With r2SCAN on r2SCAN+rVV10 geometries, we obtain for a C atom (bonded to 3 H and N; C-N 1.48 Å) of intact adsorbed SiMe3(NMe2) on bare monoclinic-phase HfO2 (-111) substrate (coverage = 0.76/nm2) a ground-state Bader charge of C of 0.32 e, a q_Bader(C) with the core hole (hole charge included) of -0.79 e and an extra electrons in the adsorbate's Bader volumes with the core hole relative to the ground state (overestimate of charge transfer) of 0.11. With HSE06 on r2SCAN+rVV10 geometries, we obtain for polar orthorhombic (Pca21) ZrO2 with Mg on 3.12% of the cation sites and compensating vacancies on 1.56% of the O sites ((111) film at +3% biaxial strain, one quasi-random Zr31MgO63 cell, lowest unconstrained path found for polarization reversal in 32 formula units) (remark: not checked against measurements; the polar phase is strongly distorted) a ferroelectric switching energy barrier of 8.7 meV per formula unit. Calculations on the reaction Hacac → acac* + H* (by O-H scission; Hacac = acetylacetone (enol)) on wurtzite CoO(0001) with 5.7 bridging OH per nm² (a model of cobalt's native oxide) (1.40 nm² cell, gas at 10 Pa) with transition-state theory on HSE06-D3(BJ)//r2SCAN+rVV10 (remark: r2SCAN+rVV10 missed its lab check on sticking probabilities; a higher saddle may lie on the way; the product can fall back, so it assumes a further step that takes 1 s; the saddle may be that of another motion) yield a log10(r_net / s⁻¹) per site at 150 °C, competing reactions neglected of 4.4, a log10(r_net / s⁻¹) per site at 250 °C, competing reactions neglected of 2.6, a log10(r_net / s⁻¹) per site at 350 °C, competing reactions neglected of 0.0 and a log10(r_net / s⁻¹) per site at 450 °C, competing reactions neglected of -1.9. With r2SCAN on HSE06 geometries, we obtain for the vacancy-vacancy pair (v_Al–v_N) in aluminum nitride AlN (charge -1, spin 1/2, about Cs symmetry, nucleus: Al with 3 N at 1.84 to 1.85 Å, with the most spin, mean of 2 alike) (remark: the isotropic part lacks core polarization) a ²⁷Al Fermi contact coupling A_iso of 124 MHz and a ²⁷Al anisotropic hyperfine constant b (A∥ = a + 2b) of 16.3 MHz.